Calculated properties

InSb2Se [R3m, no. 160] by r2SCAN+rVV10 → ρλ figure of merit along the worst transport axis 24.0 ×10⁻¹⁶ Ω m²
Zr2Rh3Cu [P-3m1, no. 164] by r²SCAN → ρλ figure of merit along the worst transport axis 22.2 ×10⁻¹⁶ Ω m²
Co2NiInN [P4/mmm] by r²SCAN → ρλ figure of merit along the worst transport axis 26.5 ×10⁻¹⁶ Ω m², spin polarization of the current 38 %
Sc2Pt5Zn [Pbam] by r²SCAN → ρλ figure of merit along the worst transport axis 70.0 ×10⁻¹⁶ Ω m²
Ta3W [P4/mmm, no. 123] by r²SCAN → ρλ figure of merit along the worst transport axis 5.51 ×10⁻¹⁶ Ω m²
CaIrCuGe2 [I-4m2] by r²SCAN → ρλ figure of merit along the worst transport axis 14.9 ×10⁻¹⁶ Ω m²
LaTiPO [P4/nmm, no. 129] by r²SCAN → ρλ figure of merit along the worst transport axis 687 ×10⁻¹⁶ Ω m²
Ba2CaMg [Imm2] by r²SCAN → ρλ figure of merit along the worst transport axis 52.4 ×10⁻¹⁶ Ω m², spin polarization of the current -7 %
CaAu9Al2 [I41/amd, no. 141] by r²SCAN → ρλ figure of merit along the worst transport axis 18.3 ×10⁻¹⁶ Ω m²
CaRh4Ge2 [P42/mnm, no. 136] by r²SCAN → ρλ figure of merit along the worst transport axis 23.7 ×10⁻¹⁶ Ω m²
Y2MgPd2 [Immm, no. 71] by r²SCAN → ρλ figure of merit along the worst transport axis 24.8 ×10⁻¹⁶ Ω m²
Li4Pt2AlGe [P-4m2, no. 115] by r²SCAN → ρλ figure of merit along the worst transport axis 14.0 ×10⁻¹⁶ Ω m²
YAuIn2 [I4/mmm] by r²SCAN → ρλ figure of merit along the worst transport axis 26.7 ×10⁻¹⁶ Ω m²
CoB [Pnma, no. 62] by r²SCAN → ρλ figure of merit along the worst transport axis 146 ×10⁻¹⁶ Ω m²
Pd6BP [R-3] by r²SCAN → ρλ figure of merit along the worst transport axis 20.5 ×10⁻¹⁶ Ω m²
Ti2Ni3Al [P4/mmm, no. 123] by r²SCAN → ρλ figure of merit along the worst transport axis 17.4 ×10⁻¹⁶ Ω m²
Ca3Ir2Ge3 [Cmcm, no. 63] by r²SCAN → ρλ figure of merit along the worst transport axis 66.2 ×10⁻¹⁶ Ω m²
Sc2Rh3Zn2 [C2/m, no. 12] by r²SCAN → ρλ figure of merit along the worst transport axis 19.6 ×10⁻¹⁶ Ω m²
YScAu4Ga2 [R-3m, no. 166] by r²SCAN → ρλ figure of merit along the worst transport axis 13.3 ×10⁻¹⁶ Ω m²
YAg2Sn2 [I4/mmm] by r²SCAN → ρλ figure of merit along the worst transport axis 26.6 ×10⁻¹⁶ Ω m²
Sc4Ir2ZnGa [R-3m, no. 166] by r²SCAN → ρλ figure of merit along the worst transport axis 17.4 ×10⁻¹⁶ Ω m²
Sr2In7 [P-3m1] by r²SCAN → ρλ figure of merit along the worst transport axis 30.6 ×10⁻¹⁶ Ω m²
La6RuPt3 [P21/c, no. 14] by r²SCAN → ρλ figure of merit along the worst transport axis 51.0 ×10⁻¹⁶ Ω m²
BaCaCu2 [Amm2, no. 38] by r²SCAN → ρλ figure of merit along the worst transport axis 29.0 ×10⁻¹⁶ Ω m²